We ran DFT (PBEsol) on the Pt_W defect in WGe2 (I4/mmm) (1 in 9) and found that its substitution energy is 0.84 eV.
We ran DFT-LDA on the As_S defect (site 4 of 7) in ordered InSe0.125S0.875 (Pm) (1 in 14) (remark: doubtful: it includes the strain energy of another functional's geometry) and found that its substitution energy is 1.84 eV.
We ran GAM on the C_N defect (next to 3 Al and 1 Sc) in ScGaAlN3 (P63mc) (1 in 18) (remark: doubtful: it includes the strain energy of another functional's geometry) and found that its substitution energy is 3.75 eV.
We ran SOGGA on the Ga_Al defect in V6AlSn (Pm-3) (1 in 4) (remark: doubtful: it includes the strain energy of another functional's geometry) and found that its substitution energy is -0.28 eV.
When the Pb_Bi defect in GeBiTe3 (P-31m) (1 in 6) is calculated with PET-OMAD-S+D3(BJ) (machine-learned potential), the substitution energy is 0.04 eV.
When Ir substituting for Hf in cubic Hf3N4 (I-43d) (1 in 12) is calculated with DFT (PBEsol), the substitution energy is 7.29 eV.
When the Ni_Rh defect in face-centered cubic Rh (1 in 27) is calculated with r2SCAN meta-GGA, the substitution energy is 0.35 eV.
When Bi substituting for Te in Ag2ZnGeTe4 (I-42m) (1 in 16) is calculated with PET-MAD-S 1.6 (machine-learned potential), the substitution energy is 1.07 eV.
We ran r2SCAN meta-GGA on In substituting for Cu in chalcostibite CuSbS2 (Pnma) (1 in 8) and found that its substitution energy is 1.34 eV.
When As substituting for Sb in La2Au4Ga3Sb (P-4m2) (1 in 4) is calculated with HSE06 hybrid DFT, the substitution energy is 0.04 eV.
When the Au_Mg defect in MgLaCuZn (F-43m) (1 in 8) is calculated with r2SCAN+SOC, the substitution energy is -0.19 eV.
When the Si_Cd defect in Sr2PbO4-type Cd2SnO4 (1 in 8) is calculated with HSE06 hybrid DFT (remark: doubtful: it includes the strain energy of another functional's geometry), the substitution energy is 0.07 eV.
We ran DFT (PBEsol) on the Ce_Sc defect in wolframite-type ScTaO4 (1 in 4) and found that its substitution energy is 1.20 eV.
When the Mo_V defect in AlB2-type VB2 (1 in 8) is calculated with r2SCAN meta-GGA, the substitution energy is 1.53 eV.
When the Ge_Ga defect in ordered Ga0.4Al0.6N (Imm2) (1 in 10) is calculated with SevenNet-l3i5 (machine-learned potential), the substitution energy is 0.95 eV.
When the Al_Ni defect (next to 3 Cr and 9 Ni) in CrNi5 (P-62m) (1 in 30) is calculated with BEEF-vdW (remark: doubtful: it includes the strain energy of another functional's geometry), the substitution energy is -1.06 eV.
When Cd substituting for Cu in ZrAuCu (P-6m2) (1 in 12) is calculated with SOGGA11 (remark: doubtful: it includes the strain energy of another functional's geometry), the substitution energy is 0.16 eV.
When the Ge_Mg defect in MgAl2O4 (Cmcm) (1 in 6) is calculated with HSE06 hybrid DFT, the substitution energy is 5.55 eV.
We ran HSE06+D3(BJ) on the Sb_W defect in ordered W0.25Mo0.75Se2 (P-6m2) (1 in 4) (remark: doubtful: it includes the strain energy of another functional's geometry) and found that its substitution energy is 5.41 eV.
We ran r2SCAN+SOC on the Se_P defect (site 1 of 3) in W2P3 (C2/m) (1 in 18) (remark: doubtful: it includes the strain energy of another functional's geometry) and found that its substitution energy is 0.40 eV.
We ran PET-OMat-S (machine-learned potential) on the Pt_Au defect (site 1 of 3) in La2Au4Al3Si (P-4m2) (1 in 16) and found that its substitution energy is -0.71 eV.
When Al substituting for Si (6-fold site) in Sn2GeSi3N8 (C2/m) (1 in 6) is calculated with SevenNet-0 (machine-learned potential), the substitution energy is -0.44 eV.
We ran r2SCAN+SOC on the Ge_Ga defect (site 1 of 3) in Ca3Ga5 (P21/m) (1 in 20) (remark: doubtful: it includes the strain energy of another functional's geometry) and found that its substitution energy is -0.33 eV.
When the Pb_Cd defect in cinnabar-phase CdTe (1 in 12) is calculated with MS-B86bl (remark: doubtful: it includes the strain energy of another functional's geometry), the substitution energy is 0.46 eV.
When the Zr_Hf defect in Hf2Cr3Mn (R-3m) (1 in 8) is calculated with MACE-MPA-0 (machine-learned potential), the substitution energy is 0.19 eV.
When Ge substituting for Sn in stannite Cu2CdSnSe4 (I-42m) (1 in 4) is calculated with r2SCAN meta-GGA, the substitution energy is 0.33 eV.
When the Zr_Nb defect (site 4 of 4) in Nb15Rh (Pm-3m) (1 in 30) is calculated with r2SCAN+SOC (remark: doubtful: it includes the strain energy of another functional's geometry), the substitution energy is 0.33 eV.
We ran DFT (PBEsol) on the Sn_In defect in Ca3Pt8In (R3m) (1 in 4) and found that its substitution energy is 0.25 eV.
When Ge substituting for Cu in chalcopyrite CuAlS2 (I-42d) (1 in 10) is calculated with HSE06 hybrid DFT, the substitution energy is 3.62 eV.
We ran r2SCAN meta-GGA on the Ru_Co defect in La3CoBi (R-3m) (1 in 7) and found that its substitution energy is -0.60 eV.
When Sb substituting for S in stannite Cu2ZnSiS4 (I-42m) (1 in 16) is calculated with HSE06 hybrid DFT (remark: doubtful: it includes the strain energy of another functional's geometry), the substitution energy is 2.63 eV.
When Ge substituting for In (site 2 of 3) in In3Ga5N8 (Cm) (1 in 6) is calculated with optB88-vdW (remark: doubtful: it includes the strain energy of another functional's geometry), the substitution energy is 0.24 eV.